DFT results

[r²SCAN] Na3CrO4 (sodium chromium oxide) [Pmn21, no. 31], (230)-oriented surface: surface energy = 0.4 J/m²
[r²SCAN] LiZr2N3 (lithium zirconium nitride) [P3112, no. 151], (2-1-14)-oriented surface: surface energy = 1.2 J/m²